Computed values

[HSE12] Sc3CuO [Cmcm], neutral Cu vacancy, 30-atom cell: density of electronic states g(E) within roughly 0.4 eV on either side of the Fermi level = 0.493 states/eV per atom
[SevenNet-0 (machine-learned potential)] Sc2SiS [Cmcm], arsenic dopant on a silicon site, 1 out of 8: ΔE_sub = -0.54 eV
[r2SCAN] Al3In2P3Sb2 [Imm2]: mass per unit volume = 4.166 g/cm3, average distance from each atom to its closest neighbor = 2.468 Å, unit-cell parameter a = 4.187 Å, cell length b = 20.88 Å, c-axis length = 5.900 Å, mean bond length at the In site for 4-fold coordination = 2.634 Å
[HSE06] CaPt2GaSn [P4/nmm], (101) facet, t_film = 7.9 Å: density of electronic states g(E) within roughly 0.2 eV on either side of the Fermi level = 0.387 states/eV per atom
[MACE-MPA-0 (machine-learned potential)] FeCo4Ni3 [R3m]: bulk modulus B = 190 GPa
[PBEsol] PbGeN6Br2 [Pm]: mass per unit volume = 5.013 g/cm3, average distance from each atom to its closest neighbor = 1.749 Å, unit-cell parameter a = 5.683 Å, cell length b = 4.022 Å, c-axis length = 7.668 Å, conventional unit cell angle β = 98.21 °
[r2SCAN] NaAg3ZrSeS3 [R3m]: direction-averaged hole mass mh (harmonic mean) = 0.738 m₀, polycrystalline shear modulus in the Voigt-Reuss-Hill approximation = 12.43 GPa, VRH-averaged elastic modulus E = 33.21 GPa, energy of mixing ΔE_mix (reference states: NaAg3ZrSe4 and NaAg3ZrS4, both in space group P-43m) = -1.184 meV per atom, νH = 0.336, longitudinal wave speed cL in a polycrystal = 3.395 km/s
[PET-OMat-S (machine-learned potential)] Ni2PdCd4 [I4/mmm]: atomic volume = 16.8 Å³/atom
[PBEsol] RuO2 [P42/mnm], neutral H interstitial, 24-atom cell: greatest distance moved by any host atom = 0.260 Å
[r2SCAN] Cs2TaBr6 [Fm-3m], neutral missing tantalum atom, cell size N_atoms = 36: density of electronic states g(E) within roughly 0.4 eV on either side of the Fermi level = 0.569 states/eV per atom
[r2SCAN+D3(BJ)-ATM] InGa3Sb4 [Pm], neutral antimony on the indium site, 32-atom cell, chemical potentials of the pure elements (remark: doubtful: it includes the strain energy of another functional's geometry): ΔEf = 1.62 eV
[rev-vdW-DF2] NbWS3Se [Pm], freestanding sheet, 2-layer (remark: doubtful): vacuum work function = 5.84 eV
[HSE06] Rb2Tl4TaNbSe8 [P-42m]: lowest photon energy hν with α ≥ 10 μm⁻¹ = 3.160 eV, optical reflectivity at a wavelength of 589 nm = 21.19 %, n at 589 nm = 2.706, extinction coefficient at 589 nm = 0.000, n at 193 nm = 1.663, extinction coefficient at 193 nm = 1.798
[BLYP] MgIrGe [P-62m] (remark: doubtful): density of electronic states g(E) within roughly 0.2 eV on either side of the Fermi level = 0.334 states/eV per atom
[r2SCAN] CdHgZn6Te8 [Cm]: unit-cell parameter a = 30.02 Å, cell length b = 4.386 Å, c-axis length = 7.587 Å
[WC] Li17CoO18 [Cm], close dopant pair (remark: doubtful): calculated widest gap in the density of states around EF = 0.451 eV
[HSEsol] HfRuSi [Pnma], (010) facet, t_film = 8.1 Å: vacuum work function = 4.61 eV
[r2SCAN+D3(BJ)-ATM] MgLa3Pt2AuIn2 [Amm2], mercury dopant on an indium site, 1 out of 8 (remark: doubtful: it includes the strain energy of another functional's geometry): ΔE_sub = 0.23 eV
[PBEsol] LiFeTi2O6 [R3], neutral lithium on the titanium site (6-fold site), 40-atom cell, chemical potentials of the pure elements (remark: not the ground state): ΔEf = 5.93 eV
[HSE06+D3(BJ)] TiPt4S3Se7 [P3m1]: density of electronic states g(E) within roughly 0.4 eV on either side of the Fermi level = 0.151 states/eV per atom
[r2SCAN] Ni9Al2Ga [P4/mmm]: density of electronic states g(E) within roughly 0.4 eV on either side of the Fermi level = 0.638 states/eV per atom, spin polarisation near the Fermi level = -50.96 %, maximum atom-resolved spin moment = 0.343 μB
[SevenNet-0 (machine-learned potential)] Mg3InO [Pm-3m]: E_f = -0.88 eV/atom
[rMS-RPBEl] MgPdGa [I4mm], (100) facet, t_film = 6.5 Å (remark: doubtful): density of electronic states g(E) within roughly 0.2 eV on either side of the Fermi level = 0.361 states/eV per atom
[HSEsol] NdP [Fm-3m], (001) facet, t_film = 5.8 Å: CBM depth below vacuum = 3.74 eV